First-principles data

Q: What does r2SCAN meta-GGA give for Li$_3$Mg$_8$Ag (C2/m)?
A: The crystallographic density D$_x$ is 2.23 g cm⁻³, the decomposition energy (negative if stable) is 6 meV atom⁻¹, the E$_{coh}$ is 1.86 eV per atom and the DOS at the Fermi level is 0.29 per eV per atom.

Q: What does r²SCAN+rVV10 give for Ga$_5$As$_3$Te$_3$ (Cm)?
A: The crystallographic density D$_x$ is 5.52 g cm⁻³, the decomposition energy (negative if stable) is 23 meV atom⁻¹ and the E$_{coh}$ is 3.29 eV per atom.

Q: What does r2SCAN meta-GGA give for CrPtAl (P63/mmc)?
A: The crystallographic density D$_x$ is 10.31 g cm⁻³, the decomposition energy (negative if stable) is 6 meV atom⁻¹, the E$_{coh}$ is 4.99 eV per atom and the DOS at the Fermi level is 0.33 per eV per atom.

Q: What does r2SCAN meta-GGA give for NaAu$_3$O$_4$ (P2$_1$/c)?
A: The crystallographic density D$_x$ is 9.83 g cm⁻³, the decomposition energy (negative if stable) is 16 meV atom⁻¹ and the E$_{coh}$ is 3.34 eV per atom.

Task: estimate the r²SCAN+U result for Ni$_6$O$_7$ (P$\bar{1}$).
Answer: crystallographic density D$_x$ 6.22 g cm⁻³ and decomposition energy (negative if stable) 56 meV atom⁻¹

Q: What does r2SCAN meta-GGA give for ZrNi$_4$Zn (F$\bar{4}$3m)?
A: The crystallographic density D$_x$ is 8.61 g cm⁻³, the decomposition energy (negative if stable) is -24 meV atom⁻¹, the E$_{coh}$ is 4.68 eV per atom and the DOS at the Fermi level is 0.55 per eV per atom.

Q: What does r2SCAN meta-GGA give for lanthanum orthoantimonate (P2$_1$/c)?
A: The crystallographic density D$_x$ is 6.52 g cm⁻³, the decomposition energy (negative if stable) is -43 meV atom⁻¹ and the E$_{coh}$ is 5.53 eV per atom.

Q: What does r2SCAN meta-GGA give for Ti11O18 (P1)?
A: The crystallographic density D$_x$ is 4.43 g cm⁻³, the decomposition energy (negative if stable) is 23 meV atom⁻¹, the E$_{coh}$ is 6.74 eV per atom and the DOS at the Fermi level is 0.29 per eV per atom.